First-principles data

initially bare Si(111), with adatoms and rest atoms (2×2), after adsorbing 7.8 F per nm², reaction 1/2 F2(g) → F(surface), 1.53 nm² cell
functional: rev-vdW-DF2//r2SCAN+rVV10
remark: r2SCAN+rVV10 missed its lab check on metals; a rebuilt layer, which a real surface needn't reach
mean reaction energy (from zero up to this coverage): -4.47 eV
mean reaction energy (from 5.2 per nm² up to this coverage): -4.39 eV

initially bare Si0.5Ge0.5(100), with buckled dimers (p(2×2)), after adsorbing 4.9 H per nm², reaction H(g) → H(surface), 1.23 nm² cell
functional: rev-vdW-DF2//r2SCAN+rVV10
remark: r2SCAN+rVV10 missed its lab check on metals; one random arrangement of the alloy
mean reaction energy (from zero up to this coverage): -3.08 eV

reconstructed C54 TiSi2(001) slab with 7.7 N per nm² adsorbed, reaction NH3(g) → N(surface) + 3/2 H2(g), cell area 1.57 nm²
functional: RPBE//r2SCAN+rVV10
remark: not checked against measurements; a rebuilt layer, which a real surface needn't reach
mean reaction energy (from zero up to this coverage): -0.14 eV

hydroxyl-terminated monoclinic-phase HfO2(001) carrying 7.6 bridging OH groups per nm², after 3.8 OH groups per nm² were each replaced by one Br, reaction OH(surface) + HBr(g) → Br(surface) + H2O(g), cell area 1.05 nm²
functional: HSE06//r2SCAN+rVV10
remark: not checked against measurements
mean reaction energy (from 1.9 per nm² up to this coverage): 0.11 eV

initially bare monoclinic WO3(001), after replacing 0.9 O per nm² by S, reaction O(surface) + H2S(g) → S(surface) + H2O(g), 1.08 nm² cell
functional: RPBE//r2SCAN+rVV10
remark: not checked against measurements
mean reaction energy (from zero up to this coverage): 0.20 eV

Ge(111), H-capped at every top Ge atom, with Br in place of 4.8 H per nm², reaction H(surface) + HBr(g) → Br(surface) + H2(g), cell area 1.25 nm²
functional: HSE06//r2SCAN+rVV10
remark: r2SCAN+rVV10 missed its lab check on metals
mean reaction energy (from zero up to this coverage): -0.61 eV
mean reaction energy (from 2.4 per nm² up to this coverage): -0.53 eV

initially unpassivated gold (100) surface with hydrogen adsorbed to an areal density of 17.8 atoms/nm², reaction 1/2 H2(g) → H(surface), cell area 1.34 nm²
functional: RPBE//r2SCAN+rVV10
remark: r2SCAN+rVV10 missed its lab check; a rebuilt layer, which a real surface needn't reach
mean reaction energy (from zero up to this coverage): 0.35 eV
mean reaction energy (from 11.9 per nm² up to this coverage): 0.42 eV

initially unpassivated silver (111) surface with sulfur adsorbed to an areal density of 4.6 atoms/nm², reaction S(g) → S(surface), cell area 0.86 nm²
functional: RPBE//r2SCAN+rVV10
remark: r2SCAN+rVV10 missed its lab check; a rebuilt layer, which a real surface needn't reach
mean reaction energy (from zero up to this coverage): -3.09 eV

initially bare InP(110), after adsorbing 10.9 I per nm², reaction HI(g) → I(surface) + 1/2 H2(g), 1.47 nm² cell
functional: r2SCAN+rVV10
remark: this method missed its lab check on metals; a rebuilt layer, which a real surface needn't reach
mean reaction energy (from zero up to this coverage): -1.00 eV

Cl-covered ZrN(100) at a coverage of 2.4 Cl atoms/nm², starting from the clean surface, reaction 1/2 Cl2(g) → Cl(surface), cell area 0.84 nm²
functional: rev-vdW-DF2//r2SCAN+rVV10
remark: not checked against measurements
mean reaction energy (from zero up to this coverage): -3.06 eV
mean reaction energy (from 1.2 per nm² up to this coverage): -2.97 eV

initially bare Ir(100), after adsorbing 3.4 S per nm², reaction S(g) → S(surface), 1.18 nm² cell
functional: r2SCAN+rVV10
remark: this method missed its lab check
mean reaction energy (from zero up to this coverage): -6.28 eV

diamond(100)-(2×1), with one H on each dimer atom, after replacing 11.9 H per nm² by Cl, reaction H(surface) + 1/2 Cl2(g) → Cl(surface) + 1/2 H2(g), cell area 1.01 nm²
functional: rev-vdW-DF2//r2SCAN+rVV10
remark: r2SCAN+rVV10 missed its lab check on metals
mean reaction energy (from zero up to this coverage): 0.54 eV

initially bare GaN(10-10), after adsorbing 18.3 H per nm², reaction 1/2 H2(g) → H(surface), 0.99 nm² cell
functional: RPBE//r2SCAN+rVV10
remark: not checked against measurements; a rebuilt layer, which a real surface needn't reach
mean reaction energy (from zero up to this coverage): -0.44 eV
mean reaction energy (from 12.2 per nm² up to this coverage): 0.21 eV

rearranged fluorinated wurtzite ZnO(10-10) with surface F, after 2.2 O/nm² are each replaced by 2 F, reaction O(surface) + 2 HF(g) → 2 F(surface) + H2O(g), cell area 1.34 nm²
functional: rev-vdW-DF2//r2SCAN+rVV10
remark: not checked against measurements; a rebuilt layer, which a real surface needn't reach
mean reaction energy (from zero up to this coverage): -0.70 eV

initially bare Mo(211), after adsorbing 4.1 Br per nm², reaction Br(g) → Br(surface), 0.97 nm² cell
functional: RPBE//r2SCAN+rVV10
remark: r2SCAN+rVV10 missed its lab check; r2SCAN+rVV10's magnetism here may be an artefact
mean reaction energy (from zero up to this coverage): -3.81 eV

initially unpassivated palladium (111) surface with oxygen adsorbed to an areal density of 15.3 atoms/nm², reaction H2O(g) → O(surface) + H2(g), cell area 0.79 nm²
functional: r2SCAN+rVV10
remark: this method missed its lab check; a rebuilt layer, which a real surface needn't reach; its electronic state is in doubt; r2SCAN+rVV10's magnetism here may be an artefact
mean reaction energy (from zero up to this coverage): 1.55 eV

initially unpassivated ruthenium (10-10) surface with chlorine adsorbed to an areal density of 4.4 atoms/nm², reaction 1/2 Cl2(g) → Cl(surface), cell area 0.92 nm²
functional: RPBE//r2SCAN+rVV10
remark: r2SCAN+rVV10 missed its lab check; its electronic state is in doubt; r2SCAN+rVV10's magnetism here may be an artefact
mean reaction energy (from zero up to this coverage): -2.22 eV
mean reaction energy (from 2.2 per nm² up to this coverage): -2.22 eV

initially bare 4H-SiC(11-20) after adsorption of 11.2 Cl per nm², reaction Cl(g) → Cl(surface), cell area 1.07 nm²
functional: HSE06//r2SCAN+rVV10
remark: r2SCAN+rVV10 missed its lab check on metals; a rebuilt layer, which a real surface needn't reach
mean reaction energy (from zero up to this coverage): -3.10 eV

initially clean α-Al2O3(1-102) surface with 4.1 O atoms per nm² each replaced by 2 F, reaction O(surface) + F2(g) → 2 F(surface) + 1/2 O2(g), cell area 1.22 nm²
functional: RPBE//r2SCAN+rVV10
remark: not checked against measurements; a rebuilt layer, which a real surface needn't reach
mean reaction energy (from zero up to this coverage): -4.94 eV

hydroxylated bixbyite Y2O3(111), with 3.1 bridging OH per nm², after replacing 3.1 OH per nm² by Br, reaction OH(surface) + 1/2 Br2(g) → Br(surface) + 1/2 O2(g) + 1/2 H2(g), 1.94 nm² cell
functional: RPBE//r2SCAN+rVV10
remark: not checked against measurements
mean reaction energy (from zero up to this coverage): 1.32 eV

initially unpassivated rhodium (111) surface with iodine adsorbed to an areal density of 12.1 atoms/nm², reaction HI(g) → I(surface) + 1/2 H2(g), cell area 0.75 nm²
functional: rev-vdW-DF2//r2SCAN+rVV10
remark: r2SCAN+rVV10 missed its lab check; a rebuilt layer, which a real surface needn't reach; r2SCAN+rVV10's magnetism here may be an artefact
mean reaction energy (from zero up to this coverage): -1.08 eV

initially unpassivated niobium (110) surface with bromine adsorbed to an areal density of 3.3 atoms/nm², reaction 1/2 Br2(g) → Br(surface), cell area 0.92 nm²
functional: rev-vdW-DF2//r2SCAN+rVV10
remark: r2SCAN+rVV10 missed its lab check
mean reaction energy (from zero up to this coverage): -3.22 eV
mean reaction energy (from 1.1 per nm² up to this coverage): -3.23 eV

initially bare c-TaN(100), with 2.6 N per nm² each exchanged for 3 F, reaction N(surface) + 3 HF(g) → 3 F(surface) + NH3(g), cell area 0.77 nm²
functional: rev-vdW-DF2//r2SCAN+rVV10
remark: not checked against measurements; r2SCAN+rVV10's magnetism here may be an artefact; the starting surface has a lower form
mean reaction energy (from 1.3 per nm² up to this coverage): -4.20 eV

rearranged form of hydroxylated tetragonal SrTiO3(001), SrO-ended, with OH that bridge two Sr and lattice OH, after replacing 3.3 OH per nm² by Br, reaction OH(surface) + HBr(g) → Br(surface) + H2O(g), 1.21 nm² cell
functional: r2SCAN+rVV10
remark: not checked against measurements
mean reaction energy (from zero up to this coverage): -1.07 eV
mean reaction energy (from 1.7 per nm² up to this coverage): -0.93 eV